Simulation summary

An In atom (neighbours O at 2.09, 2.14, 2.19, 2.26, 2.34 and 2.52 Å; nearest metal In at 3.13 Å; 2.22 Å from the defect) at an O vacancy (charge +2; the missing O was bonded to 4 In; nearest metals In at 2.1 Å, In at 2.2 Å, In at 2.2 Å, In at 2.2 Å and Ga at 3.4 Å) in amorphous ternary oxide containing indium and gallium in a mole ratio of 1 to 1 was studied in LAK on r2SCAN geometries (remark: such values missed their lab check, which had only other elements; a learned potential made the glass), where its indium-115 quadrupolar coupling C_Q equals 229 MHz and its quadrupolar asymmetry equals 0.71.
The recoil ejection of Cl from the surface of clean amorphous HfO$_2$ after replacing O with 2 Cl at 0.8 nm⁻² (kick along the outward normal to the Cl atom, which has 2 Cl-Hf bonds to the surface and lies 0.44 Å below the highest atom, 1.19 nm² cell at 0 K) was studied in r2SCAN molecular dynamics (remark: not checked against measurements; the fragment may still share charge with the slab where its flight was stopped; a learned potential made the glass; from the kinematics of one elastic head-on hit from behind, so not a sputtering threshold), where its lowest helium-ion bombardment energy capable of producing the threshold recoil equals 19.1 eV, its lowest neon-ion bombardment energy capable of producing the threshold recoil equals 7.54 eV, its lowest argon-ion bombardment energy capable of producing the threshold recoil equals 7.00 eV, its lowest krypton-ion bombardment energy capable of producing the threshold recoil equals 8.34 eV, its lowest xenon-ion bombardment energy capable of producing the threshold recoil equals 10.4 eV and its minimum incident electron energy to transfer the threshold recoil energy equals 102 keV.
Within HSE06, the Pb$_{\mathrm{Si}}$ defect in silicon carbodiimide nitride (Aea2, No. 41) (remark: this charge state isn't settled) is found to have a shortest Pb–N bond length, q = 0 of 2.06 angstrom, a Δr(Pb) from the lattice site, q = 0 of 0.35 angstrom, a shortest Pb–N bond length, q = -2 of 2.29 angstrom and a Δr(Pb) from the lattice site, q = -2 of 0.93 angstrom.
The Si$_{\mathrm{N}}$–Si$_{\mathrm{N}}$ complex in beta-trisilicon tetranitride (charge +1, spin 1/2, on the N site with 3 Si at a mean 1.73 Å and the N site with 3 Si at a mean 1.73 Å, about C3 symmetry) was studied in r2SCAN on HSE06 geometries (remark: this charge is never the stable one), where its net unpaired spin on all nitrogen atoms combined equals 0.33 electrons and its net unpaired spin on all silicon atoms combined equals 0.67 electrons.
zirconium atom replacing selenium in a free-standing 2H-WSe$_2$ monolayer was studied in HSE06 (remark: a charge is only barely stable), where its most stable charge state for E$_F$ at midgap equals 0.00 e, its upper end of the range of stable charges equals 1 e and its lowest stable charge state equals 0.00 e.
Within LAK on r2SCAN geometries, an O atom (bonded to 3 In and 1 Ga at 1.87 to 2.54 Å) in amorphous In-Ga-Zn oxide (In:Ga:Zn = 4:1:1) (defect-free, quenched sample 7) (remark: such values missed their lab check; a learned potential made the glass) is found to have a ¹⁷O quadrupolar coupling constant C_Q of -2.52 MHz.
the reaction Ti(N(CH3)2)Cl* → TiCl* + N(CH3)2* on Si/Ti-terminated Ti5Si3(0001) was studied in rev-vdW-DF2 (remark: this method missed its lab check; the program warned about an electronic state), where its activation barrier relative to the adsorbed reactant equals 0.53 eV.
Within r2SCAN, a Zn atom (neighbours O at 1.92, 2.06 and 2.28 Å; H at 1.55 Å; nearest metal Zn at 3.26 Å; 1.55 Å from the defect) at interstitial H (charge -1; as H on metal; nearest metals Zn at 1.6 Å, Ga at 2.9 Å, Zn at 3.0 Å, Zn at 3.2 Å and Ga at 3.4 Å) in amorphous Ga-Zn oxide (Ga:Zn = 1:2) (remark: not checked against measurements; a learned potential made the glass; usually not the lowest form at this charge; without the cell's charged background, about 0.2 eV higher per unit of positive charge; with the core hole its sign may differ) is found to have a Zn 1s BE shift (initial state only) vs. mean Zn BE of the defect-free film of -0.10 eV and a Zn 1s binding energy shift in the initial-state approximation, relative to the same atom without the defect of -0.34 eV.